First-principles data

r²SCAN+U predicts that Tl2Cu3RuF12 (C2/m) has a sizes of spin moments (with spin-orbit coupling, Cu) of 0.80 μB, a sizes of spin moments (with spin-orbit coupling, Ru) of 1.18 μB and a net spin moment (with spin-orbit coupling) of 2.99 μB per formula unit.
r²SCAN+U predicts that Na2HgMnCl6 (#14) has a sizes of spin moments (with spin-orbit coupling, Mn) of 4.47 μB.
r2SCAN predicts that Pu(NO2)3 (#160) has a sizes of spin moments (with spin-orbit coupling, Pu) of 4.31 μB.
r²SCAN+U predicts that CeMnPuO6 (#102) has a sizes of spin moments (with spin-orbit coupling, Mn) of 3.38 μB, a sizes of spin moments (with spin-orbit coupling, Pu) of 2.59 μB and a net spin moment (with spin-orbit coupling) of 6.84 μB per formula unit.
r2SCAN predicts that Hf2FeGe (#11) has a sizes of spin moments (with spin-orbit coupling, Fe) of 2.05 μB.
r²SCAN+rVV10 gives Tl2PaU2Se6 (#12) a sizes of spin moments (with spin-orbit coupling, Pa) of 0.99 μB, a sizes of spin moments (with spin-orbit coupling, U) of 2.43 μB and a net spin moment (with spin-orbit coupling) of 6.71 μB per formula unit.
r²SCAN+U gives CsIn2NpCl6 (#146) a sizes of spin moments (with spin-orbit coupling, Np) of 3.56 μB and a net spin moment (with spin-orbit coupling) of 3.88 μB per formula unit.
r2SCAN gives TiTa3Se6 (#182) a sizes of spin moments (with spin-orbit coupling, Ti) of 0.91 μB and a net spin moment (with spin-orbit coupling) of 1.05 μB per formula unit.